Simulation summary

r2SCAN meta-GGA gives orthorhombic Ni3SiP (Pmc21) an optical dielectric constant (real part, 633 nm) of -0.81 and an imaginary part of the dielectric constant at a wavelength of 633 nm of 24.

r2SCAN meta-GGA gives tetragonal La4CoRu3Si4 (P-4m2) an optical dielectric constant (real part, 633 nm) of 7.7 and an imaginary part of the dielectric constant at a wavelength of 633 nm of 17.

r2SCAN meta-GGA gives TbVB4 (Pbam) an optical dielectric constant (real part, 633 nm) of 5.8 and an imaginary part of the dielectric constant at a wavelength of 633 nm of 17.

r2SCAN meta-GGA predicts that La3Pd7Si4 (C2/m) has an optical dielectric constant (real part, 633 nm) of 3.8 and an imaginary part of the dielectric constant at a wavelength of 633 nm of 17.